DFT results

Q: What does revTPSS give for BaCa2CuSi2O8 (space group No. 164)?
A: The volume is 13 Å³/atom.

Task: estimate the MACE-MPA-0+D3(BJ) (machine-learned potential) result for the scandium oxide Sc2O3 (space group No. 148).
Answer: heat of formation -3.7 eV atom⁻¹
Experiment gives Sc2O3 (cubic, Ia-3) a formation enthalpy of -1909 kJ/mol.

Task: estimate the HISS result for the lead tin sulfide Pb2SnS3 (space group No. 71) (started as Immm).
Answer: calculated bandgap 0.5 eV

Q: What does PBEsol give for the beryllium cadmium selenide Be4CdSe5 (space group No. 156)?
A: The average electron effective mass is 0.36 m₀.